Simulation summary

Q: What does PBE+U give for Eu2Mn2CoSi5 (space group Ibam)?
A: The cell volume per atom is 16.6 Å^3/atom.

Q: What does MACE-MPA-0 (machine-learned potential) give for B₄PSb₃ (space group P4̄3m, no. 215)?
A: The softest optical mode frequency at q = 0 (negative if unstable) is 104.6 cm⁻¹.

Q: What does PBEsol give for MoO₅Zr (space group Pm, no. 6) ((010) biaxial strain, ε = +1%)?
A: The cell volume per atom is 13.8 Å^3/atom.

Task: estimate the PBE result for AgLiNb₂O₆ (space group R3, no. 146).
Answer: me* 2.00 m_0

Task: estimate the MACE-MPA-0 (machine-learned potential) result for CdCuGaO₃ (space group P3m1, no. 156) (at 8 GPa).
Answer: cell volume per atom 10.9 Å^3/atom

Task: estimate the vdW-DF-C09 result for L12 Ni₃Pt (space group Pm3̄m, no. 221).
Answer: C44 154.0 GPa and max. atomic spin moment ms 0.674 μB

Task: estimate the TPSS result for Pt2CuAl5 (space group Pm).
Answer: calculated band gap 0.00 eV

Task: estimate the r2SCAN+rVV10 result for a 2D slab of HfS₂TaTe₂.
Answer: vacuum work function 4.68 eV